[r2SCAN+rVV10 on rev-vdW-DF2 geometries] pristine Cu(100), ordered monolayer of the phosphonic acid C2H7O3P (R-PO(OH)2 → RPO3H* + ½ H2, R = ethyl), packing density 5.26 molecules/nm², 2 per supercell (remark: not checked against measurements): work function of the uncoated surface = 4.66 eV
[r2SCAN with half a core hole] amorphous In-Ga-Zn-O (In:Ga:Zn = 4:2:3), O atom (neighbours Zn at 1.97 Å (which has 5 O), In at 2.10 Å (6 O), Ga at 2.14 Å (5 O), In at 2.23 Å (6 O)), sample 2, generated by quenching, no defect introduced, smeared by 1 eV, energy axis anchored to the peak position measured for ZnO (remark: not checked against measurements; a learned potential made the glass): peak cross-section of the O K-edge absorption (1st of 2 peaks) = 0.97 Mb, peak cross-section of the O K-edge absorption (2nd of 2 peaks) = 1.05 Mb
[CCSD(T) with measured sublimation enthalpies] reaction Ru(EtCp)(dmpd)(g) + 19 O2(g) → Ru(s) + 14 CO2(g) + 10 H2O(g), dmpd: 2,4-dimethylpentadienyl: reaction enthalpy at 298 K = -84.07 eV
[HISS + transition-state theory with r2SCAN prefactors] vacant O site in amorphous In–Ga–Zn oxide (In:Ga:Zn = 3:1:1), structure 4, 168 atoms per cell (remark: a learned potential made the glass; not checked against measurements; the highest saddle's energy is only estimated): log10 of the defect's diffusivity in cm²/s (charge +2, at 100 °C) = -17.3, log10 of the defect's diffusivity in cm²/s (charge +2, at 200 °C) = -13.9, log10 of the defect's diffusivity in cm²/s (charge +2, at 300 °C) = -11.8, log10 of the defect's diffusivity in cm²/s (charge +2, at 400 °C) = -10.2
[r2SCAN+rVV10] H-covered AlN(0001), reaction GaCH3(g) → GaCH3* (adsorption of a growth species), H on three top atoms in four, 1.00 nm² cell (remark: not checked against measurements): adsorption energy (negative if bound) = -2.94 eV
[RPBE//r2SCAN+rVV10] β-ZrF4(100), ligand transfer F* + AlCl(CH3)2 → CH3* + AlFCl(CH3), which hands CH3 to a top Zr atom (originally bonded to 6 F), 1.54 nm² cell (remark: not checked against measurements): adsorption energy before reaction (negative if bound) = -0.39 eV, reaction energy (from the separated reactants to the separated products) = 0.61 eV, reaction energy (from the separated reactants to the adsorbed products, before desorption) = -0.04 eV, desorption energy of the gaseous product = 0.66 eV
[r2SCAN] Ga dangling bond (backed by three N) with added OH near the interface of SiO2 on the polar faces of GaN, d = 0.7 Å into GaN, interface 1: Ga-polar GaN(0001)/SiO2 (remark: one site in one model; the defect moves or rebonds away from this site; this method missed its lab check): O-H bond length (charge state +2) = 0.987 Å, harmonic O-H stretch wavenumber (charge state +2) = 3238 cm-1, anharmonic O-H stretch wavenumber (charge state +2) = 2920 cm-1, harmonic O-D stretch wavenumber (charge state +2) = 2357 cm-1, anharmonic O-D stretch wavenumber (charge state +2) = 2190 cm-1
[PBEsol] Σ17 (530)[001] symmetric tilt grain boundary in β-Sn (remark: not checked against measurements; the work of separation may be too high; may depend on the cell's size; the boundary is a wide layer): work of separation = 0.95 J/m²
[r2SCAN+SOC + Boltzmann transport with a constant relaxation time] NaPd3Si2 (Imm2), r2SCAN structure, axes c < a < b (remark: the same calculation in r2SCAN missed its lab check on Hall coefficients for a constant mean free path): ordinary weak-field Hall coefficient at 295 K (negative if electron-like) (field along a) = 0.054 ×10⁻¹⁰ m³/C, ordinary weak-field Hall coefficient at 295 K (negative if electron-like) (field along b) = -11.7 ×10⁻¹⁰ m³/C, ordinary weak-field Hall coefficient at 295 K (negative if electron-like) (field along c) = -8.66 ×10⁻¹⁰ m³/C, ordinary weak-field Hall coefficient at 295 K (negative if electron-like) (averaged over directions) = -6.78 ×10⁻¹⁰ m³/C
[r2SCAN+rVV10] H-terminated Si(111), reaction Si3H8(g) + H* → Si2H5* + SiH4(g) (exchange with a surface group; the molecule's Si atom gives one of its own H atoms to the leaving group, and takes the surface's) at a surface Si atom, cell area 1.15 nm²: zero-point correction to the adsorption energy before reaction = 0.01 eV, zero-point correction to the reaction energy (from the separated reactants to the separated products) = -0.01 eV
[r2SCAN with HSE06 band edges] GaAl3P4 (P-43m), Mo on Al's site, an ordered alloy, with the pure elements as reservoirs (remark: not checked against measurements): formation energy with Fermi level in mid gap = 2.79 eV, most stable charge with Fermi level in mid gap = 1 e
[r2SCAN] O-site F in amorphous In-Ga mixed oxide ([In]:[Ga] = 1:5), charge -1, as a fluoride ion, with two electrons trapped near it, with F bonded to Ga at 1.94 Å, In at 2.26 Å (remark: a learned potential made the glass; the ion has left its site, so it's more like an interstitial near a neutral vacancy): highest harmonic wavenumber of the defect's atoms, with the host held = 414 cm-1, Bader charge of that F = -0.81 e
[PBE0-D3(BJ)] the gas-phase reaction Al(EtCp)Cl2 → AlCl2 + EtCp (remark: not checked against measurements): reaction enthalpy at 298 K = 328.1 kJ/mol, reaction entropy at 298 K and 1 bar = 194 J/(mol K)
[LAK on r2SCAN geometries] underdense amorphous InGaZnO4 of density 5.53 g/cm³, Ga atom (neighbours O at 1.86, 1.86 and 1.89 Å; nearest metal Zn at 3.18 Å; 1.78 Å from the defect) with the most spin in its sphere at an O vacancy (charge +1; the missing O was bonded to 2 In and 1 Ga; nearest metals Ga at 1.8 Å, In at 2.4 Å, In at 3.0 Å, Zn at 3.1 Å and In at 3.4 Å) (remark: a learned potential made the glass; it may ionize in a larger cell; this form is never the stable one in HSE06): net s spin on the atom (in its PAW sphere) = 0.123 electrons, net p spin on the atom (in its PAW sphere) = 0.094 electrons, net d spin on the atom (in its PAW sphere) = 0.006 electrons
[r2SCAN] amorphous In-Ga-Zn-O (In:Ga:Zn = 5:1:3), O atom (bonded to 2 In, 1 Ga and 1 Zn; 2.96 Å from the defect) at an O vacancy (charge 0; the missing O was bonded to 1 Ga and 2 Zn; nearest metals Ga at 1.6 Å, Zn at 1.7 Å, Zn at 1.7 Å, Zn at 3.0 Å and Zn at 3.2 Å) (remark: not checked against measurements; a learned potential made the glass; with the core hole its sign may differ): initial-state O 1s binding-energy shift (relative to its element's mean in the defect-free film) = 0.30 eV, initial-state O 1s binding-energy shift (relative to the same atom without the defect) = -0.08 eV
[optB88-vdW//rev-vdW-DF2] Si-terminated NbSi2(10-12) slab with adsorbed cyclo[CH2CH2CHCHCH] (remark: the same calculation in rev-vdW-DF2 missed its lab check): formation energy (against CH4(g) and H2(g)) = 4.13 eV
[r2SCAN+rVV10//rev-vdW-DF2] Ir(211) with adsorbed C6H6 (remark: the same calculation in rev-vdW-DF2 missed its lab check): adsorption energy (negative if bound) = -3.14 eV, formation energy (against CH4(g) and H2(g)) = 4.13 eV
[r2SCAN] Zr (P63/mmc), solute Co atoms (remark: this method missed its lab check on differences between solutes; this route is in doubt): equilibrium activation energy of diffusion by vacancies, from its most stable site = 2.97 eV
[ωB97M-V/SMD//B3LYP-D4] aqueous-phase reaction of F⁻ with SiH(SiH3)2-SiH3 (Si cluster model) that breaks the Si-Si bond, direct reaction in 1 M etchant without forming an adduct, 3 extra explicit solvent waters (remark: this method missed its lab check; the change with temperature is unreliable): Gibbs energy barrier at 80 °C (largest rise from the reactants or any minimum reached first) = 124.2 kJ/mol, log10 of the Eyring rate per bond in s⁻¹ (80 °C, 1 mol/L of etchant) = -5.5
[r2SCAN on r2SCAN+rVV10 geometries] freestanding (101)-oriented tetragonal HfO2 (P42/nmc) thin film with a thickness of 6 cation layers, indexed on a 3.6 × 3.6 × 5.2 Å cell, bare, doped with 1 Ta for Hf and 1 N for O per 45 Å² cell, dopants in the outermost cation layer (remark: the same calculation in r2SCAN+rVV10 missed its lab check; the doped film is only metastable; the doped film is only metastable with the dopants in the middle): segregation energy from the film's middle (negative if favorable) = -0.396 eV per Ta
[r2SCAN on HSE06 geometries] rutile (TiO2), Ga incorporated on the Ti sublattice, charge +1, spin 1, about Cs symmetry, nucleus: O with 2 Ti at 1.89 to 1.99 Å and 1 Ga at 1.97 Å, 2.77 Å from the atom with the most spin, mean of 2 alike (remark: in a test radical the isotropic part was over 25% off the all-electron value): isotropic ¹⁷O hyperfine coupling a = -3.86 MHz, axial ¹⁷O hyperfine coupling b (A∥ = a + 2b) = 1.87 MHz
[ωB97M-V//ωB97X-D3(BJ)] gas-phase dissociation BCl2(OPh)⁺ → BCl2⁺ + OPh (remark: not checked against measurements): dissociation energy at 0 K = 3.44 eV
[rev-vdW-DF2//r2SCAN+rVV10] initially bare Mo(110), after adsorbing 1.2 F per nm², reaction HF(g) → F(surface) + 1/2 H2(g), 0.84 nm² cell (remark: r2SCAN+rVV10 missed its lab check): mean reaction energy (from zero up to this coverage) = -1.30 eV
[r2SCAN ΔSCF] α-quartz SiO2 (P3221), Ge incorporated on the Si sublattice complexed with Ge incorporated on the Si sublattice, charge 0, atom: O with 2 Ge at 1.74 Å, 1.7 Å from the defect (remark: such values missed their lab check): core-level O 1s binding-energy shift (relative to the perfect crystal) = -0.30 eV, initial-state part of the O 1s shift (relative to the perfect crystal) = 0.47 eV, final-state (screening) part of the O 1s shift (relative to the perfect crystal) = -0.77 eV
[B3LYP-D4/C-PCM with 12 explicit outer waters] Cu(C7H6N2)(OH)(H2O)3⁺ (aq), square pyramidal, doublet, ligand bound by 1 ring N, protonated at ring N; ligand, in any protonation state: benzimidazole: mean bond length from Cu to the ligand's ring N = 1.988 Å, mean bond length from Cu to hydroxide = 1.924 Å, mean bond length from Cu to water = 2.169 Å, number of hydrogen bonds donated to the outer waters = 8, number of hydrogen bonds accepted from the outer waters = 4
[rev-vdW-DF2] elementary step PH2* → PH* + H* on Si-terminated MoSi2(10-11) (hexagonal phase) (remark: the saddle is mainly another motion than the bond's breaking): P-H distance in the transition state (breaking bond) = 1.53 Å, magnitude of the transition state's imaginary frequency (rigid slab) = 128 cm-1, net Bader charge on the adsorbate in the transition state = -0.51 e, zero-point correction to the forward barrier = -0.07 eV
[rev-vdW-DF2] the reaction cyclo[C(CHC)CHCHCHCH]* → CHCHCHC(CH)CHC* on Rh(111) (remark: not checked against measurements): reaction energy (each species adsorbed separately) = 0.55 eV
[HSE06] monoclinic HfO2 (P21/c), Ti on Hf's site next to interstitial H, charge 0, spin 1/2, about C1 symmetry, nucleus: Ti with 7 O at 2.08 to 2.20 Å and 1 H at 2.20 Å, part of the defect and with the most spin (remark: transition-metal guests' couplings missed their lab check; the orbital term is left out, and may be large): axial ⁴⁷Ti hyperfine coupling b (A∥ = a + 2b) = 17.7 MHz
[HSE06 ΔSCF on r2SCAN geometries] amorphous InZnO_x (In/Zn = 1/2), O atom (neighbours Zn at 1.92 Å (which has 4 O), Zn at 1.95 Å (4 O), In at 2.09 Å (6 O); 3.96 Å from the defect) at an O vacancy (charge 0; the missing O was bonded to 2 In and 2 Zn; nearest metals In at 1.5 Å, Zn at 1.9 Å, In at 2.6 Å, Zn at 3.0 Å and Zn at 3.0 Å) (remark: not checked against measurements; a learned potential made the glass): core-level O 1s binding-energy shift (relative to its element's mean in the defect-free film) = -0.74 eV
[transition-state theory on HSE06-D3(BJ)//r2SCAN+rVV10] amorphous Al2O3 with 7.2 OH per nm², reaction Mo(CO)6 → Mo(CO)5* + CO at a full inhibitor layer of aniline (bound by aniline + OH* → C6H6N* + H2O; 4.5 per nm²), 1.11 nm² cell, gas at 10 Pa (remark: not checked against measurements; from a constrained structure, not a true saddle; one patch of a glass that a learned potential made; the final products' energy is unknown; the slab has a lower form; with estimated vibrations): log10 of the net rate per site in s⁻¹, ignoring competing reactions (150 °C) = -91.2, log10 of the net rate per site in s⁻¹, ignoring competing reactions (250 °C) = -73.8, log10 of the net rate per site in s⁻¹, ignoring competing reactions (350 °C) = -62.0
[ωB97X-D3(BJ)] gaseous AlMe2F⁻, doublet, anion of: fluorodimethylaluminium (remark: the ion is at best metastable): zero-point energy = 1.962 eV
[HSE06 on r2SCAN geometries] amorphous InZnO_x (In/Zn = 1/1), In atom (bonded to 5 O at 2.06 to 2.16 Å), no defects, quench #2 (remark: such values missed their lab check, which had only other elements; a learned potential made the glass): quadrupole coupling C_Q of ¹¹⁵In = 82 MHz